Calculated properties

GGA-PBEsol predicts that the (001) surface of Ti4N5 in I4/m has an electron work function of 4.01 eV.
r²SCAN predicts that the (101) surface of Zr2Ni3Si4 in Cmce (non-spin-polarized) has an electron work function of 4.36 eV.
r²SCAN predicts that the (10-11) surface of Laves phase Ti2Ni3Si has an electron work function of 3.79 eV.
r²SCAN+rVV10 predicts that the (001) surface of Y5AgTe4 in I4/m has an electron work function of 3.20 eV.
r²SCAN predicts that the (151) surface of LaSn2 in Cmmm has an electron work function of 3.33 eV.
r²SCAN predicts that the (010) surface of Lu3Pd in Pnma has an electron work function of 3.00 eV.
r²SCAN+rVV10 predicts that the (001) surface of Sc3CuGe3 in C2/m has an electron work function of 4.54 eV.
GGA-PBEsol gives the (10-11) surface of Hf2GeN in P63/mmc an electron work function of 3.81 eV.